When Fe3Al (I4/mmm) (-3% biaxial strain in the (001) plane) is calculated with OFR2, the calculated band gap is 0.00 eV. Measurements on unstrained Fe3Al (Fm-3m) find a band gap of 0 eV (metallic, no gap).
When Cr2Pd2AgAu3 (Fmmm) is calculated with DFT-HSE06, the net magnetization is 1.11 Bohr magnetons per atom.
We ran DFT-r2SCAN on SrScIr2Ga2 (P-3m1) and found that its electronic DOS in a window of about ±0.2 eV centered on the Fermi energy is 0.307 states/eV per atom, its Voigt–Reuss–Hill shear modulus is 42.80 GPa, its Young's modulus (Voigt–Reuss–Hill average) is 110.3 GPa, its elastic stiffness coefficient c11 is 189.1 GPa, its elastic stiffness coefficient c12 is 91.59 GPa and its elastic stiffness coefficient c13 is 39.54 GPa.
When CrMnAl2 (P4/mmm) is calculated with DFT-HSE06 (remark: doubtful), the bulk modulus B0 is 40 GPa.